DFT results

Within HSE06, Mg on Ga's site with added H near the interface of Si3N4 on the polar faces of Al0.25Ga0.75N (in Al<sub>0.25</sub>Ga<sub>0.75</sub>N, 3.1 Å from the metal-polar Al<sub>0.25</sub>Ga<sub>0.75</sub>N(0001)/Si<sub>3</sub>N<sub>4</sub> interface (no. 1)) (remark: one site in one model; shallow levels aren't counted; its depth differs with its charge) is found to have a stable charge across the gap of Al0.25Ga0.75N of 0.00 e.
Within TASK, a Ga dangling bond (backed by three N) with added OH near the interface of SiO2 on the polar faces of Al0.25Ga0.75N (0.6 Å into the Al0.25Ga0.75N from interface 1, the metal face, (0001), of Al0.25Ga0.75N against SiO2) (remark: one site in one model; shallow levels aren't counted; a lower structure may be missing; the passivant also bonds to other atoms) is found to have a stable charge across the gap of Al0.25Ga0.75N of 0.00 e.